{"formula": "Sr3W2O9", "sg": "C2/c", "xc": "r2SCANh", "calculated band gap [eV]": 4.17}
{"formula": "chalcopyrite BeSnAs2", "xc": "DFT-HSE06", "lattice thermal conductivity along a at 300 K by the Boltzmann equation in HSE06 [W/(m K)]": 28.20, "lattice thermal conductivity along b at 300 K by the Boltzmann equation in HSE06 [W/(m K)]": 28.20, "lattice thermal conductivity along c at 300 K by the Boltzmann equation in HSE06 [W/(m K)]": 25.04, "free path beyond which half of the heat is carried at 300 K by the Boltzmann equation in HSE06 [nm]": 253.8, "mean lattice thermal conductivity with one isotope of each element at 300 K by the Boltzmann equation in HSE06 [W/(m K)]": 29.11, "share of the heat-carrying phonons' scattering that is by four-phonon collisions at 300 K by the Boltzmann equation in HSE06 [%]": 7.1}
{"formula": "CuAu-ordered GaAlAs2", "case": "bands: hse06, direction: fastest, kelvin: 300, field: 100, length: 50", "xc": "ensemble Monte Carlo (on r2SCAN's valleys corrected by HSE06)", "maximum drift velocity of electrons [10⁷ cm/s]": 1.33, "field at which electrons reach 90% of their maximum velocity [kV/cm]": 12, "fall of the electrons' velocity between the field of its maximum and twice that field [%]": 12, "drift velocity of electrons at 100 kV/cm [10⁷ cm/s]": 0.98, "mean energy of electrons at 100 kV/cm [eV]": 0.401, "mean velocity of electrons over their first 50 nm at 100 kV/cm [10⁷ cm/s]": 1.94}
{"formula": "TlSn2Te3", "sg": "Immm", "case": "(103) surface", "xc": "r2SCAN+rVV10", "work function [eV]": 4.70}
{"formula": "AgIn2Se4", "sg": "I-4", "xc": "r2SCAN+rVV10", "density [g/cm³]": 5.68, "energy above competing phases [meV/atom]": 93, "cohesive energy [eV/atom]": 3.19, "states at Fermi level [per eV per atom]": 0.78}
{"formula": "Sc5SbSe5", "sg": "Cm", "case": "spin-orbit: if heavy", "xc": "derived from Eliashberg theory (on r2SCAN's linear response, with PBEsol's spin-orbit correction)", "depairing current density without defects [MA/cm²]": 0.00}
{"formula": "Ca5Ga6O14", "sg": "Cmc21", "xc": "PBE0, of the electrons alone, at long wavelengths", "birefringence": 0.004, "refractive index": 1.749}
{"formula": "AgTaWO6", "sg": "R3", "xc": "DFT-HSE06", "calculated band gap [eV]": 3.08}
{"formula": "TlAgO2", "sg": "R-3m", "xc": "Boltzmann equation in r2SCAN", "remark": "without scattering by electrons", "ratio of the best direction's lattice thermal conductivity to the worst's at 300 K by the Boltzmann equation in r2SCAN": 1.45, "lattice thermal conductivity in its worst direction at 300 K by the Boltzmann equation in r2SCAN [W/(m K)]": 5.58, "mean lattice thermal conductivity in r2SCAN at 300 K [W/(m K)]": 6.41}
{"formula": "paralaurionite (Pb(OH)Cl)", "xc": "r2SCAN+rVV10", "density [g/cm³]": 6.25, "energy above competing phases [meV/atom]": -32, "cohesive energy [eV/atom]": 3.73, "experiment": "density 6.05 g/cm³ (paralaurionite, 288 K)"}
{"formula": "In3S2", "sg": "R-3m", "case": "spin-orbit: if heavy", "xc": "r2SCAN with the coupling to phonons", "Sommerfeld coefficient γ in r2SCAN, with any correction for spin-orbit coupling [mJ/(mol K²)]": 2.97}
{"formula": "CsCuO", "sg": "Cmcm", "case": "(110) surface", "xc": "r2SCAN+U", "surface energy [J/m²]": 0.18}
{"formula": "Sc5GeTe5", "sg": "C2/m", "xc": "DFT-r2SCAN", "least plasma energy over polarisations [eV]": 2.39, "ratio of the second-greatest to the greatest of the three principal plasma energies": 0.90, "share of sunlight that a flat surface absorbs [%]": 63, "transmittance of daylight through a film 10 nm thick [%]": 35, "plasmonic quality −ε1/ε2 at 633 nm": 0.00, "reflectance at 633 nm [%]": 38}
{"formula": "CuGa3As2Te2", "sg": "P-4m2", "case": "temperature: 300, grain: 20, mass of: Te, mass: 74.9", "xc": "Boltzmann equation in r2SCAN+rVV10, with Te's mass set to 74.9", "mean lattice thermal conductivity at 300 K by the Boltzmann equation in r2SCAN, with one element's mass changed [W/(m K)]": 15.36, "lattice thermal conductivity in its best direction at 300 K by the Boltzmann equation in r2SCAN, with one element's mass changed [W/(m K)]": 16.99, "lattice thermal conductivity in its worst direction at 300 K by the Boltzmann equation in r2SCAN, with one element's mass changed [W/(m K)]": 12.10, "ratio of the best direction's lattice thermal conductivity to the worst's at 300 K by the Boltzmann equation in r2SCAN, with one element's mass changed": 1.40, "mean lattice thermal conductivity with one isotope of each element at 300 K by the Boltzmann equation in r2SCAN, with one element's mass changed [W/(m K)]": 15.60, "mean width of the phonons, as a share of their frequency, at 300 K by the Boltzmann equation in r2SCAN, with one element's mass changed [%]": 1.04}
{"formula": "Cs2Te2", "sg": "Pbam", "case": "(031) surface", "xc": "DFT-r2SCAN", "surface energy [J/m²]": 0.19}
{"formula": "CsHgScTe3", "sg": "Cmcm", "xc": "DFT-r2SCAN", "electron-phonon coupling λ with 0.1 holes per atom in r2SCAN": 0.30, "logarithmic mean energy of the phonons that couple with 0.1 holes per atom in r2SCAN [meV]": 6.5, "superconducting temperature by anisotropic theory with 0.1 holes per atom in r2SCAN [K]": 0.0, "superconducting temperature with 0.1 holes per atom in r2SCAN [K]": 0.0}
{"formula": "Nb2MoRu", "sg": "Fm-3m", "xc": "DFT-r2SCAN", "density [g/cm³]": 9.82, "energy above competing phases [meV/atom]": -31, "cohesive energy [eV/atom]": 6.46, "states at Fermi level [per eV per atom]": 0.43}
{"formula": "SnSb3", "sg": "R-3m", "xc": "r2SCAN+rVV10", "density [g/cm³]": 6.72, "energy above competing phases [meV/atom]": 4, "cohesive energy [eV/atom]": 2.97, "states at Fermi level [per eV per atom]": 0.28}
{"formula": "Sn4Sb2P", "sg": "R-3m", "xc": "r2SCAN+rVV10", "formation energy [eV per atom]": 0.00}
{"formula": "Ba2VN3", "sg": "Cmce", "xc": "r2SCAN+rVV10", "bulk modulus [GPa]": 84}
{"formula": "Ba2Mn2Sb2O", "sg": "P63/mmc", "xc": "r2SCAN+rVV10 with the gap of HSE06, with independent particles", "film's extinction coefficient k at 365 nm": 1.78, "film's refractive index n at 365 nm": 2.72}
{"formula": "SrZn2O3", "sg": "Immm", "xc": "DFT-r2SCAN", "remark": "without LO-TO splitting", "highest zone-center phonon [cm⁻¹]": 581}
{"formula": "DyZr3Ir2", "sg": "Pmc21", "xc": "DFT-r2SCAN", "remark": "4f levels left out", "calculated band gap [eV]": 0.00}
{"formula": "Th5Sc3", "sg": "P4/mmm", "xc": "DFT-r2SCAN", "magnetic moment [μB per atom]": 0.00}